DFT results

Within RPBE, NbW (R-3m) is found to have a density of electronic states g(E) within roughly 0.2 eV on either side of the Fermi level of 1.141 states/eV per atom.

Nb3CrN4 (Imm2) ((010)-plane biaxial strain: -0.5%) was studied in DFT (PBEsol), where its DOS at EF equals 0.369 states/eV per atom, its total energy per atom referenced to zero strain equals 1.144 meV atom⁻¹ and its ⟨σ∥⟩ (tension positive) equals -3.683 GPa.

As measured, unstrained GeO2 (rutile, P42/mnm) has a band gap of 4.68 eV. Within HSE06@PBE, GeO2 (C2/c) (+1% biaxial strain in the (001) plane) is found to have a calculated bandgap of 5.4 eV.

Cd2HgS2Se (Imm2) was studied in Stillinger-Weber (force field), where its VRH shear modulus G equals 32.13 GPa and its E_VRH equals 81.62 GPa.

InGa3Sb4 (P3m1) ((0001)-plane biaxial strain: -3%) was studied in DFT (PBEsol), where its total energy per atom referenced to zero strain equals 18.96 meV atom⁻¹ and its ⟨σ∥⟩ (tension positive) equals -3.545 GPa.

When GaSb (F-43m) is measured, the bulk modulus is 56.43 GPa. Within r2SCAN meta-GGA, zinc-blende GaSb (F-43m) is found to have a K0 of 52 GPa.

hafnium titanate (R-3m) (at the lattice parameters of HfZrO4) was studied in DFT (PBE), where its mh* (harmonic average over directions) equals 0.657 m_0.

Within PET-OMAD-S+D3(BJ) (machine-learned potential), ilmenite cadmium metastannate (+1.6% [0001] uniaxial strain) is found to have a total energy per atom referenced to zero strain of 1.145 meV atom⁻¹ and a longitudinal stress in uniaxial tension (+) or compression (−) of 1.798 GPa.